Computed values

Task: estimate the PBEsol on HSE06 geometries result for a nearest-neighbor Zn_Si–Pt_Si pair in diamond cubic elemental silicon (charge -1, spin 1/2, about Cs symmetry, nucleus: Pt with 3 Si at 2.32 to 2.34 Å and 1 Zn at 2.54 Å, part of the defect and with the most spin) (remark: transition-metal guests' couplings missed their lab check; sensitive to the k-mesh; much of the isotropic part may be the PAW potential's error; rough, as it's sensitive to the k-mesh; the orbital term is left out, and may be large).
Answer: average of the three principal values of the ¹⁹⁵Pt hyperfine tensor -62.3 MHz